Simulation summary

At the DFT-HSE06 level, O-site Cl in cubic HfV2O7 (space group Pa-3) (site 24d at 0.06 0.7 0.41) (remark: further charges may be stable) shows a transition level above valence band (+1/0) of 2.91 eV and a transition level below conduction band (+1/0) of 1.23 eV.

At the DFT-HSE06 level, Nd on Li's site in Li2HfO3 (space group C2/c) (site 4e at 0 0.24 0.25) (remark: 4f levels left out) shows a transition level above valence band (+2/+1) of 5.09 eV, a transition level below conduction band (+2/+1) of 0.93 eV, a transition level above valence band (+1/0) of 5.29 eV, a transition level below conduction band (+1/0) of 0.73 eV, a transition level above valence band (0/-1) of 5.72 eV and a transition level below conduction band (0/-1) of 0.30 eV.